DFT results

SO3 (space group P21/c), +2.25% shear strain between [001] and [010]; optB88-vdW; hole mass (harmonic mean over directions) 3.422 m_e
Mg2CdZnTe4 (space group I-42m), +2% biaxial strain in the (001) plane; PBEsol; hole mass (harmonic mean over directions) 0.301 m_e; energy relative to the unstrained cell 3.058 meV/atom; mean in-plane stress, positive in tension 0.771 GPa
ordered GeTe<sub>0.5</sub>S<sub>1.5</sub> (space group #5), +1% uniaxial strain along [010]; TASK (remark: doubtful); hole mass (harmonic mean over directions) 1.538 m_e
Ga<sub>4</sub>SrBaO<sub>8</sub> (space group #1); PBEsol; hole mass (harmonic mean over directions) 1.294 m_e
C<sub>4</sub>H<sub>10</sub>F<sub>4</sub>GeS<sub>2</sub> (space group #14), at 6 GPa; r2SCAN+D3(BJ) (remark: doubtful); hole mass (harmonic mean over directions) 7.290 m_e
BaCuSeF (space group P4/nmm); r2SCAN+D3(BJ); hole mass (harmonic mean over directions) 0.813 m_e
HgPbSSe (space group P2/m); PBEsol; hole mass (harmonic mean over directions) 0.665 m_e
C<sub>20</sub>Br<sub>14</sub>N<sub>4</sub> (space group #2), at 3 GPa; rVV10 (remark: doubtful); hole mass (harmonic mean over directions) 1.803 m_e
CH<sub>3</sub>Cl (space group #14), at 4 GPa; TASK; hole mass (harmonic mean over directions) 1.918 m_e
C<sub>12</sub>H<sub>10</sub>Cl<sub>2</sub>CdN<sub>2</sub>O<sub>4</sub> (space group #2); r2SCAN+D3(BJ) (remark: doubtful); hole mass (harmonic mean over directions) 1.794 m_e
C<sub>4</sub>H<sub>12</sub>Si (space group #62); rVV10; hole mass (harmonic mean over directions) 2.084 m_e
CuK<sub>5</sub>P<sub>2</sub> (space group #166); HSE06 (remark: doubtful); hole mass (harmonic mean over directions) 4.279 m_e
CSe (space group #62); LMBJ (remark: doubtful); hole mass (harmonic mean over directions) 7.045 m_e
AgLaOSe (space group #129); HLE17; hole mass (harmonic mean over directions) 0.604 m_e
Pt<sub>2</sub>ZrS<sub>6</sub> (space group #12); r2SCAN+D3(BJ); hole mass (harmonic mean over directions) 1.870 m_e
ordered Cd<sub>0.5</sub>Zn<sub>0.5</sub>Se (space group #156); r2SCAN; hole mass (harmonic mean over directions) 0.325 m_e